Computed values

- CoNiSi$_{4}$ (R$\bar{3}$m), Ge replacing Si (10-fold site), sublattice concentration 1/16: DFT-r2SCAN density of states within about 0.4 eV of the Fermi level 0.176 states/eV per atom
- C$_{2}$Hf$_{2}$OTi (I4/mmm), (1 1 0) face, 6.8 Å thick: DFT-PBEsol density of states within about 0.2 eV of the Fermi level 0.311 states/eV per atom
- CoNi2Si6 (P-3m1), neutral Si vacancy (next to 1 Co and 3 Ni), 36-atom cell: DFT-PBE density of states within about 0.4 eV of the Fermi level 0.253 states/eV per atom
- zinc-blende InSb (F-43m), (110) surface, 14.1 Å film: DFT-PBE ionization potential 4.52 eV [expt.: ionisation energy 4.77 eV (single crystal, (110) face, 300 K, p-type, 5e14 cm-3, photoelectric emission)]
- TiN (titanium nitride), (1 1 0) face, 6.0 Å thick: DFT-PBE density of states within about 0.2 eV of the Fermi level 0.524 states/eV per atom
- PtSe$_{4}$Sn (P$\bar{3}$m1), I replacing Se (next to 3 Sn), sublattice concentration 1/16: DFT (LDA) density of states within about 0.4 eV of the Fermi level 0.266 states/eV per atom
- ordered Al$_{0.5}$In$_{0.5}$N (Pmc2$_{1}$): PET-OMat-S (machine-learned potential) energy of mixing from AlN and InN in the P63mc structure 41.90 meV/atom
- Al$_{3}$As$_{5}$BGa (R3m): DFT-PBE (remark: doubtful: the k-mesh, or the interpolation on it, may be too coarse) lattice constant a 3.993 Å, lattice constant c 47.78 Å
- ordered GaSe$_{0.5}$S$_{0.5}$ (R3m), Cl replacing S (site 1 of 2), sublattice concentration 1/8: rev-vdW-DF2 (remark: doubtful: the moment doesn't fit the electron count, so bands are partly filled on this k-mesh) theoretical widest gap near the Fermi level 0.316 eV, theoretical gap between filled and empty levels 0.000 eV
- ordered MoSi$_{0.5}$Ge$_{0.5}$ (P2$_{1}$), (1 0 0) face, 14.8 Å thick: DFT-PBE theoretical band gap 0.00 eV
- CCrMoN (Pmm2), neutral Mo on the Cr site, 32-atom cell, chemical potentials of the pure elements: PET-OMat-S (machine-learned potential) defect formation energy 0.01 eV
- CoFeNi (Imm2), (0 1 0) face, 5.3 Å thick: MACE-MPA-0 (machine-learned potential) surface energy 2.40 J/m²
- θ-alumina (C2/m), (1 0 0) face, 5.8 Å thick: DFT-r2SCAN ionization potential 7.31 eV
- O$_{6}$Si$_{2}$Sn (C2), In replacing Sn, sublattice concentration 1/4: DFT (LDA) (remark: doubtful: it includes the strain energy of another functional's geometry) substitution energy 2.15 eV
- FeGa$_{3}$ (iron trigallide) (P4$_{2}$/mnm), (1 0 0) face, 12.4 Å thick: DFT-PBEsol (remark: doubtful) work function 4.25 eV
- As$_{2}$CaZn$_{2}$ (P$\bar{3}$m1), Mg replacing Zn, sublattice concentration 1/12: DFT-r2SCAN lattice constant a 4.164 Å, lattice constant c 7.008 Å, mean distance from the doped site to its 4 nearest neighbours 2.594 Å, change in volume per atom 0.966 %
- Mn9Ag2IrN3 (P-3m1): PBE+rVV10L net moment 1.93 μB per atom
- CoPd (R$\bar{3}$m): DFT-PBEsol (remark: doubtful: it includes the strain energy of another functional's geometry) energy of formation 0.12 eV per atom
- rock salt tin monophosphide (Fm$\bar{3}$m), (0 0 1) face, 5.6 Å thick: revPBE (remark: doubtful: it includes the strain energy of another functional's geometry) surface energy 0.19 J/m²
- CrB-type niobium monoboride, (0 0 1) face, 7.9 Å thick: DFT-r2SCAN work function 3.40 eV [expt.: NbB (Cmcm): work function 3.61 eV (298 K)]
- TiMoN (I-4m2): MACE-MPA-0 (machine-learned potential) bulk modulus 201 GPa
- full-Heusler AlFe$_{2}$Nb, (1 1 0) face, 4.2 Å thick: DFT-r2SCAN (remark: doubtful) theoretical band gap 0.00 eV
- hcp yttrium (P6$_{3}$/mmc), (10$\bar{1}$0) face, 18.7 Å thick: rVV10 density of states within about 0.2 eV of the Fermi level 1.971 states/eV per atom
- GaIn$_{2}$Sb$_{3}$ (P3m1), Sn replacing In (site 1 of 2), sublattice concentration 1/8: DFT-PBE density of states within about 0.4 eV of the Fermi level 0.136 states/eV per atom
- Hf2SnSe6 (P-3m1), P substituting for Se (site 1 of 3), 1 in 24: PBE+D3(BJ) lattice constant a 3.756 Å, lattice constant c 18.03 Å, mean distance from the doped site to its 3 nearest neighbours 2.551 Å, change in volume per atom -1.581 %
- ordered HgSe$_{0.5}$Te$_{0.5}$ (Pmc2$_{1}$), (1 1 0) face, 7.7 Å thick: PBE+D4 (remark: doubtful: it includes the strain energy of another functional's geometry) surface energy 0.23 J/m²
- α-quartz germanium dioxide (P3$_{2}$21), (0001) face, 9.4 Å thick: DFT-PBEsol (remark: doubtful: it includes the strain energy of another functional's geometry) surface energy 1.06 J/m²
- NaFeAs (P4/nmm), neutral Na vacancy, 24-atom cell, from the pure elements: DFT-PBEsol defect formation energy 0.93 eV
- monoclinic NaOH (P21/m): DFT-r2SCAN energy of formation -1.43 eV per atom [expt.: NaOH (Cmcm): formation enthalpy -425.8 kJ/mol (298 K)]
- InAuPdSn (P3m1), (11-20) surface, 8.4 Å film: DFT-PBEsol density of states within about 0.2 eV of the Fermi level 0.516 states/eV per atom
- ordered Sn$_{0.5}$Si$_{0.5}$O$_{2}$ (P2), neutral O vacancy (site 1 of 6), 36 atoms per supercell: DFT-PBEsol largest shift of a host atom 0.648 Å
- VNbCN (P3m1): SevenNet-0 (machine-learned potential) shear modulus (Hill average) 103.0 GPa, Young's modulus (Hill average) 273.9 GPa, elastic constant C11 402.9 GPa, elastic constant C12 193.7 GPa, elastic constant C13 154.8 GPa, elastic constant C33 619.6 GPa